Calculations on a neutral Pt vacancy (12-fold site) in ScPt5P [P4/mmm] (28-atom cell, from the pure elements) with DFT (r2SCAN) yield a formation energy of 1.63 eV.
With BEEF-vdW, we obtain for MoRuNi [P21/m] (remark: doubtful: it includes the strain energy of another functional's geometry) a formation energy of -0.04 eV/atom.
Calculations on the (311) surface plane of platinum (Pt) (film 7.1 angstroms in thickness) with DFT (r2SCAN) yield a work function of 5.71 eV. When Pt (Fm-3m) is measured, the work function is 5.64 eV (polycrystal, photoelectric effect).
Calculations on Ta2CrB2 [P4/mbm] with r2SCAN-L yield a density of states within about 0.4 eV of the Fermi level of 0.286 states/eV per atom.
Calculations on BaAu3TlIn2 [Pm] with DFT-PBEsol yield a formation energy of -0.45 eV/atom.
Calculations on the (110) surface of TaRuFeAl [F-43m] (12.7 Å film) with DFT-PBEsol yield a surface energy of 2.97 J/m2.
With BEEF-vdW, we obtain for neutral V_Y (4-fold site) in IrRuY4 [No. 15] (24 atoms per supercell) a density of states within about 0.4 eV of the Fermi level of 0.759 states/eV per atom.
With DFT-PBEsol, we obtain for Zr substituting for Y in YFe2Ga2C [P4/mmm] (1 in 4) a density of states within about 0.4 eV of the Fermi level of 0.672 states/eV per atom.
With hybrid DFT (HSE06), we obtain for the (11-20) surface of CdZn4S2Te3 [R3m] (4.2 Å film) a mean distance to the nearest neighbour of 2.414 Å, a distance between the film's outermost nuclei of 2.797 Å and a shortest distance between two atoms of 2.265 Å.
Calculations on neutral V_Nb (site 1 of 5) in Nb12Sb3Ta [No. 47] (32 atoms per supercell) with N12 yield a density of states within about 0.4 eV of the Fermi level of 0.878 states/eV per atom.
With r2SCAN+SOC, we obtain for Al5BaPd2(010) surface [No. 71] (film 7.3 angstroms in thickness) a work function of 3.54 eV.
Calculations on Co_Os in GdOs2Si2 [No. 139] (1/10 substitution) with MACE-MPA-0 (machine-learned potential) yield a substitution energy of -0.11 eV.
With DFT (LDA), we obtain for SeTeZr [No. 8] a volume of 23.1 Å³/atom.
Calculations on Cu2SnSr [No. 166] with PET-MAD-S 1.6 (machine-learned potential) yield a bulk modulus of 57 GPa.
With rMS-RPBEl, we obtain for NbSe6Te2W3 [No. 6] a density of states within about 0.4 eV of the Fermi level of 0.311 states/eV per atom.
With r2SCAN+D3(BJ)-ATM, we obtain for neutral Mg_La in La2MgMoO6 [No. 148] (30 atoms per supercell, pure elements as reference) (remark: doubtful: it includes the strain energy of another functional's geometry) a formation energy of 3.14 eV.
Calculations on the (010) surface plane of strontium arsenide (Sr3As2) [No. 71] (film 8.9 angstroms in thickness) with hybrid DFT (HSE06) yield a surface energy of 0.42 J/m2.
Calculations on the (100) surface of Ag2AlF5 [Immm] (9.2 Å film) with AM05 yield a computed smallest direct gap of 1.720 eV.
With r2SCAN+rVV10, we obtain for Co substituting for Rh in YRhAl4Ge2 [R-3m] (1 in 4) a substitution energy of 1.47 eV.
Calculations on Al_Ge in GeNi5Si [No. 123] (1/4 substitution) with DFT (r2SCAN) yield a density of states within about 0.4 eV of the Fermi level of 0.593 states/eV per atom.
With AM05, we obtain for Mg3Zr [No. 194] a density of states within about 0.4 eV of the Fermi level of 0.680 states/eV per atom.
With DFT (r2SCAN), we obtain for CoMn2Ni11Pt2 [No. 47] a density of states within about 0.4 eV of the Fermi level of 0.896 states/eV per atom, a spin polarisation near the Fermi level of -61.53 % and a largest spin moment on one atom of 3.737 μB.
Calculations on Na_Y in yttrium hexaboride (YB6) [No. 221] (1/8 substitution) with hybrid DFT (HSE06) yield a density of states within about 0.4 eV of the Fermi level of 0.096 states/eV per atom.
With EAM (force field), we obtain for Fe4Ni3Pt [No. 160] a shear modulus (Hill average) of 45.60 GPa, a Young's modulus (Hill average) of 123.9 GPa, an elastic constant C11 of 244.9 GPa, an elastic constant C12 of 113.2 GPa, an elastic constant C13 of 83.67 GPa and an elastic constant C33 of 267.0 GPa.
Calculations on BaCo2Ge2(100) surface [No. 139] (film 4.0 angstroms in thickness) with DFT (r2SCAN) yield a density of states within about 0.2 eV of the Fermi level of 0.566 states/eV per atom and a largest spin moment on one atom of 1.185 μB.
With DFT (r2SCAN), we obtain for Al5Cr2Hf [No. 12] a lattice constant a of 5.495 Å, a lattice constant b of 5.702 Å and a lattice constant c of 8.146 Å.
With DFT (r2SCAN), we obtain for Au3V(0001) surface [No. 194] (film 6.9 angstroms in thickness) (remark: not the ground state) a density of states within about 0.2 eV of the Fermi level of 0.693 states/eV per atom, a spin polarisation near the Fermi level of 52.82 % and a largest spin moment on one atom of 2.676 μB.
Calculations on Li3Ru2ZnZr6 [No. 107] with DFT (r2SCAN) yield a transverse speed of sound in a polycrystal of 2.480 km/s and an elastic Debye temperature of 314.4 K.
With HSEsol, we obtain for AlBInP3(010) surface [No. 44] (film 5.5 angstroms in thickness) a computed band gap of 0.00 eV.
Calculations on KCaBr3 [R-3] with DFT-PBEsol yield a formation energy of -2.06 eV/atom.
Calculations on a (110)-oriented film of IrMoTaTi (thickness ≈ 9 Å) with hybrid DFT (HSE06) yield a work function of 4.68 eV.
Calculations on a two-dimensional crystal of CoI3 [No. 12] (3 ML) with MGGAC yield an ionization potential of 6.14 eV.